Crystal  Space group  Functional  Result  lab value
rhombohedral Si4BC4P  R3m  r2SCAN+rVV10  density 3.18 g/cm³; energy above competing phases 63 meV/atom; cohesive energy 6.29 eV/atom  -
LiTl2CrF6  R-3m  DFT-r2SCAN  density 6.80 g/cm³; energy above competing phases -17 meV/atom; cohesive energy 4.14 eV/atom  -
rhombohedral Ga5Sb2  R-3m  rev-vdW-DF2  density 6.17 g/cm³; energy above competing phases 111 meV/atom; states at Fermi level 0.45 per eV per atom  -
hexagonal Tb2Ni6InAl9  P6/mmm  DFT-r2SCAN  density 6.17 g/cm³; energy above competing phases 24 meV/atom; states at Fermi level 0.36 per eV per atom  -
Ga2GeAs2  Imm2  r2SCAN+rVV10  density 5.32 g/cm³; energy above competing phases 35 meV/atom; cohesive energy 3.57 eV/atom  -
orthorhombic HfTaWSn  Cmcm  DFT-PBEsol  density 14.51 g/cm³; energy above competing phases 118 meV/atom; states at Fermi level 0.42 per eV per atom  -
orthorhombic Ga2Al3Ge10P5  Pmm2  DFT-r2SCAN  density 4.23 g/cm³; energy above competing phases 27 meV/atom; cohesive energy 3.91 eV/atom  -
CsHg2NbMo2Te2Se4  Cm  r2SCAN+rVV10  density 7.61 g/cm³; energy above competing phases 33 meV/atom; cohesive energy 3.74 eV/atom  -
tetragonal CaLa2PdAu5In3  I-4m2  DFT-r2SCAN  density 10.83 g/cm³; energy above competing phases 73 meV/atom; cohesive energy 3.90 eV/atom; states at Fermi level 0.53 per eV per atom  -
Na2BaCaBi3  P213  DFT-PBEsol  density 5.89 g/cm³; energy above competing phases 163 meV/atom; states at Fermi level 0.51 per eV per atom  -
orthorhombic PtHfO4  Pnma  DFT-r2SCAN  density 8.93 g/cm³; energy above competing phases 140 meV/atom; cohesive energy 5.97 eV/atom  -
Hf4CdGaC2  P-6m2  DFT-PBEsol  density 11.56 g/cm³; energy above competing phases 19 meV/atom; states at Fermi level 0.41 per eV per atom  -
hexagonal CsNdO2  P63/mmc  DFT-r2SCAN  density 6.34 g/cm³; energy above competing phases -66 meV/atom  CsNdO2 (β-RbScO2 type, P-6m2): density 6.28 g/cm³ (powder)
tetragonal TiGeVO6  P-421m  r2SCAN+U  density 5.01 g/cm³; energy above competing phases 18 meV/atom  -
PbBiMnO4  Pbam  DFT-r2SCAN  density 7.82 g/cm³; energy above competing phases 36 meV/atom; cohesive energy 4.36 eV/atom  -
tetragonal Nb4CoSi  P4/mcc  DFT-r2SCAN  density 7.97 g/cm³; energy above competing phases 25 meV/atom; cohesive energy 6.20 eV/atom; states at Fermi level 0.87 per eV per atom  -
monoclinic BiV2SbO8  C2  DFT-r2SCAN  density 6.00 g/cm³; energy above competing phases 31 meV/atom; cohesive energy 5.14 eV/atom  -
orthorhombic Cs2CuNbTe4  Fddd  DFT-r2SCAN  density 4.75 g/cm³; energy above competing phases 2 meV/atom; cohesive energy 3.44 eV/atom  -
monoclinic CsHf2Zr4As3Te6  C2/m  DFT-PBEsol  density 6.19 g/cm³; energy above competing phases -33 meV/atom; states at Fermi level 0.39 per eV per atom  -
cubic KBaTlGe  F-43m  DFT-r2SCAN  density 5.55 g/cm³; energy above competing phases 219 meV/atom; cohesive energy 2.45 eV/atom; states at Fermi level 0.09 per eV per atom  -
hexagonal thallic sulfide  P63mc  optB86b-vdW  density 7.13 g/cm³; energy above competing phases 164 meV/atom  -
monoclinic Ga12O17F  Cm  DFT-r2SCAN  density 5.80 g/cm³; cohesive energy 4.82 eV/atom; states at Fermi level 0.037 per eV per atom  -
orthorhombic Co4Mn19S14  Amm2  DFT-r2SCAN  density 4.06 g/cm³; energy above competing phases 51 meV/atom; cohesive energy 4.13 eV/atom; states at Fermi level 0.14 per eV per atom  -
cubic PaNiSn  F-43m  DFT-r2SCAN  density 10.35 g/cm³; cohesive energy 5.23 eV/atom; states at Fermi level 0.64 per eV per atom  -